* Ba6PdAg3 in P21/c: r2SCAN average volume of barium atoms by Bader partitioning 38.4 Å³, average volume of palladium atoms by Bader partitioning 43.2 Å³, average volume of silver atoms by Bader partitioning 52.0 Å³
* triclinic Sr2Ba13 in #2: r2SCAN average volume of barium atoms by Bader partitioning 63.6 Å³, average volume of strontium atoms by Bader partitioning 73.7 Å³
* Ti5Ir4Zn in P4/mmm: r2SCAN average volume of titanium atoms by Bader partitioning 9.4 Å³, average volume of iridium atoms by Bader partitioning 21.4 Å³, average volume of zinc atoms by Bader partitioning 17.3 Å³
* PbHg2S2I2 in P4/mbm: r2SCAN+rVV10 average volume of lead atoms by Bader partitioning 26.3 Å³, average volume of mercury atoms by Bader partitioning 24.0 Å³, average volume of sulfur atoms by Bader partitioning 25.8 Å³, average volume of iodine atoms by Bader partitioning 43.1 Å³
* monoclinic K2Ge3Cl8 in #12: r2SCAN+rVV10 average volume of potassium atoms by Bader partitioning 21.3 Å³, average volume of germanium atoms by Bader partitioning 16.6 Å³, average volume of chlorine atoms by Bader partitioning 32.8 Å³
* monoclinic YSb3O9 in #11: r2SCAN average volume of yttrium atoms by Bader partitioning 12.2 Å³, average volume of antimony atoms by Bader partitioning 9.0 Å³, average volume of oxygen atoms by Bader partitioning 13.3 Å³
* CsCdAuSe2 in Cmme: r2SCAN+rVV10 average volume of cesium atoms by Bader partitioning 37.5 Å³, average volume of cadmium atoms by Bader partitioning 19.7 Å³, average volume of gold atoms by Bader partitioning 28.0 Å³, average volume of selenium atoms by Bader partitioning 32.6 Å³
* orthorhombic W14TaHf in #65: r2SCAN average volume of hafnium atoms by Bader partitioning 12.4 Å³, average volume of tantalum atoms by Bader partitioning 14.3 Å³, average volume of tungsten atoms by Bader partitioning 16.6 Å³
* Zn3In2O6 in R3m: r2SCAN average volume of zinc atoms by Bader partitioning 11.0 Å³, average volume of indium atoms by Bader partitioning 12.3 Å³, average volume of oxygen atoms by Bader partitioning 13.7 Å³
* orthorhombic Sc2CuTlS4 in #63: r2SCAN average volume of thallium atoms by Bader partitioning 26.1 Å³, average volume of copper atoms by Bader partitioning 12.1 Å³, average volume of scandium atoms by Bader partitioning 10.5 Å³, average volume of sulfur atoms by Bader partitioning 26.2 Å³
* tetragonal ZnAu4Ba5 in #123: r2SCAN average volume of barium atoms by Bader partitioning 28.1 Å³, average volume of gold atoms by Bader partitioning 36.4 Å³, average volume of zinc atoms by Bader partitioning 35.0 Å³
* monoclinic C14H18BrF2NO3 in #4: r2SCAN+rVV10 average volume of carbon atoms by Bader partitioning 8.8 Å³, average volume of hydrogen atoms by Bader partitioning 6.6 Å³, average volume of oxygen atoms by Bader partitioning 14.9 Å³, average volume of nitrogen atoms by Bader partitioning 13.3 Å³, average volume of bromine atoms by Bader partitioning 38.3 Å³, average volume of fluorine atoms by Bader partitioning 15.8 Å³
* tetragonal Sn2Pd5La2 in #123: r2SCAN average volume of lanthanum atoms by Bader partitioning 21.5 Å³, average volume of palladium atoms by Bader partitioning 20.7 Å³, average volume of tin atoms by Bader partitioning 22.4 Å³
* tetragonal CoFe3Ac2Si4 in #115: r2SCAN average volume of actinium atoms by Bader partitioning 23.7 Å³, average volume of iron atoms by Bader partitioning 14.1 Å³, average volume of cobalt atoms by Bader partitioning 14.7 Å³, average volume of silicon atoms by Bader partitioning 19.2 Å³
* hexagonal BiSF in #194: r2SCAN average volume of bismuth atoms by Bader partitioning 20.3 Å³, average volume of sulfur atoms by Bader partitioning 31.0 Å³, average volume of fluorine atoms by Bader partitioning 13.8 Å³
* trigonal NpCdLaO6 in #163: r2SCAN average volume of lanthanum atoms by Bader partitioning 19.6 Å³, average volume of cadmium atoms by Bader partitioning 14.7 Å³, average volume of neptunium atoms by Bader partitioning 13.1 Å³, average volume of oxygen atoms by Bader partitioning 15.5 Å³
* hexagonal VK6P4 in #186: r2SCAN+rVV10 average volume of potassium atoms by Bader partitioning 23.4 Å³, average volume of vanadium atoms by Bader partitioning 11.4 Å³, average volume of phosphorus atoms by Bader partitioning 44.0 Å³
* La3YN4 in P2/c: r2SCAN average volume of lanthanum atoms by Bader partitioning 19.6 Å³, average volume of yttrium atoms by Bader partitioning 14.0 Å³, average volume of nitrogen atoms by Bader partitioning 17.1 Å³
* orthorhombic ZrCuNaTe3 in #62: r2SCAN+rVV10 average volume of sodium atoms by Bader partitioning 10.1 Å³, average volume of copper atoms by Bader partitioning 15.2 Å³, average volume of zirconium atoms by Bader partitioning 14.9 Å³, average volume of tellurium atoms by Bader partitioning 40.5 Å³
* monoclinic PbLi2Na2O4 in #12: r2SCAN average volume of sodium atoms by Bader partitioning 9.0 Å³, average volume of lithium atoms by Bader partitioning 3.0 Å³, average volume of lead atoms by Bader partitioning 14.1 Å³, average volume of oxygen atoms by Bader partitioning 18.3 Å³
* tetragonal PdCo2Ti8Sb4 in #121: r2SCAN average volume of titanium atoms by Bader partitioning 11.8 Å³, average volume of cobalt atoms by Bader partitioning 17.6 Å³, average volume of palladium atoms by Bader partitioning 21.3 Å³, average volume of antimony atoms by Bader partitioning 28.4 Å³
* tetragonal AlRu5Mo2B2 in #127: r2SCAN average volume of molybdenum atoms by Bader partitioning 13.3 Å³, average volume of ruthenium atoms by Bader partitioning 15.8 Å³, average volume of aluminum atoms by Bader partitioning 4.8 Å³, average volume of boron atoms by Bader partitioning 6.6 Å³
* cubic Pd6BiO8 in #225: r2SCAN average volume of bismuth atoms by Bader partitioning 15.2 Å³, average volume of palladium atoms by Bader partitioning 20.1 Å³, average volume of oxygen atoms by Bader partitioning 10.5 Å³
* SrCuZrS3 in Cmcm: r2SCAN average volume of strontium atoms by Bader partitioning 18.2 Å³, average volume of copper atoms by Bader partitioning 12.2 Å³, average volume of zirconium atoms by Bader partitioning 13.7 Å³, average volume of sulfur atoms by Bader partitioning 25.7 Å³